Computed values

hybrid DFT (HSE06) gives Rb2GeCl6 (Fm-3m) a calculated least direct gap of 3.26 eV and a calculated band gap with spin-orbit coupling of 3.24 eV.
r2SCAN+rVV10 gives LiNb3SbBr3Cl4 (P3m1) a density of 4.47 g/cm³, an energy above competing phases of 134 meV/atom and a cohesive energy of 4.10 eV/atom.
DFT (r2SCAN) gives V2MoN3 (P-6m2) a volume of 9 Å³ per atom.
DFT (r2SCAN) predicts that TiGe2 (titanium digermanide) (P6222) has a density of 6.77 g/cm³, an energy above competing phases of 62 meV/atom, a cohesive energy of 4.52 eV/atom and a states at Fermi level of 0.42 per eV per atom. As measured, TiGe2 (TiSi2 type, Fddd) has a density of 6.69 g/cm³ (X-ray).
DFT (r2SCAN) predicts that spinel magnesium gallium oxide (Fd-3m) has an energy of formation of -2.4 eV per atom.
DFT (r2SCAN) predicts that the (10-12) surface of Pb4La4Ti7O24 (P3) has a surface energy of 1.0 J/m².
hybrid DFT (HSE06) gives InSnSiAs (R3m) a calculated least direct gap of 0.80 eV.
Boltzmann equation in PET-MAD, on a structure that the potential relaxed and DFT didn't gives ThOTe (thorium oxide telluride) (P4/nmm) (temperature: 300) a share of the lattice thermal conductivity that is tunnelling between modes at 300 K by the Boltzmann equation in a learned potential of 1.65 %, a share of the heat-carrying phonons' scattering that is by four-phonon collisions at 300 K by the Boltzmann equation in a learned potential of 8.1 %, a free path beyond which half of the heat is carried at 300 K by the Boltzmann equation in a learned potential of 19.8 nm, a lattice thermal conductivity along a at 300 K by the Boltzmann equation in a learned potential of 8.51 W/(m K), a lattice thermal conductivity along b at 300 K by the Boltzmann equation in a learned potential of 8.51 W/(m K) and a lattice thermal conductivity along c at 300 K by the Boltzmann equation in a learned potential of 2.31 W/(m K).
DFT (r2SCAN) gives Fe2CoIr (Fm-3m) a largest atomic moment of 3.27 μB, a magnetisation of 2.12 T, a size of the spin polarisation at Fermi level of 59 % and a lead of parallel spins over the best other order of 182 meV per magnetic atom.
DFT (r2SCAN) gives the (10-12) ScBeB surface (P63/mmc) a surface energy of 1.9 J/m².
r2SCAN+U+rVV10 gives NiO2 (nickel(IV) oxide) (Pnma) a hole mass in the lightest direction of 1.80 mₑ, a hole mass in the heaviest direction of 6.02 mₑ, a distance from the holes' edge to the other spin's of 0.00 eV and a holes' distance to the next band at their edge of 0.34 eV.
DFT (r2SCAN) gives ScMnPd2 (P4/mmm) a density of 7.91 g/cm³, an energy above competing phases of 24 meV/atom, a cohesive energy of 4.57 eV/atom and a states at Fermi level of 0.48 per eV per atom.
rev-vdW-DF2 predicts that hexagonal GeSb2Te4 (R-3m) has an energy of formation of -0.1 eV per atom. In the lab, GeSb2Te4 (R-3m) shows a formation enthalpy of -79.14 kJ/mol (layered tetradymite-like, 298 K, silver-saturated, extrapolated from 455-505 K, EMF of galvanic cells).
DFT (r2SCAN) predicts that NaBaGa3N4 (P2/m) has an energy of formation of -0.5 eV per atom.
DFT (r2SCAN) gives the (01-18) paraelectric lithium metaniobate surface a surface energy of 0.9 J/m².
DFT (r2SCAN) predicts that ZrIr (Cmcm) has a density of 12.86 g/cm³, an energy above competing phases of -124 meV/atom, a cohesive energy of 7.38 eV/atom and a states at Fermi level of 0.33 per eV per atom.
DFT (r2SCAN) gives SrLaGa3O7 (Cmm2) a bulk modulus of 108 GPa.
HSEsol predicts that CaIn2S4 (calcium indium sulfide) (Fd-3m) has a net moment of 0.0 μB per atom.
hybrid DFT (HSE06) gives Ba2Sr2LaAl3Ta2O15 (R-3m) a calculated least direct gap of 5.02 eV.
hybrid DFT (HSE06) gives InSbS (Pnma) a calculated band gap of 1.7 eV.
hybrid DFT (HSE06) predicts that Li2Mg3Be12SiN12 (P-31m) has a net moment of 0.0 μB per atom.
perturbation theory (r2SCAN) predicts that chalcopyrite BeSnAs2 (temperature: 600, bands: hse06, carriers: electrons, doping: 19) has an electronic permittivity, as AMSET was given it of 11.4.
DFT (r2SCAN) gives ScSi2 (scandium disilicide) (Cmcm) a density of 3.33 g/cm³, an energy above competing phases of 73 meV/atom, a cohesive energy of 4.96 eV/atom and a states at Fermi level of 0.35 per eV per atom.
derived from AMSET without the carriers' screening of phonons (r2SCAN's bands fitted to HSE06's, with spin-orbit coupling), and from the phonons' Boltzmann equation (r2SCAN+rVV10) gives Si2Te3 (silicon sesquitelluride) (C2/m) (temperature: 300) a peak figure of merit with electrons at 900 K for the lattice scaled from 300 K of 2.92.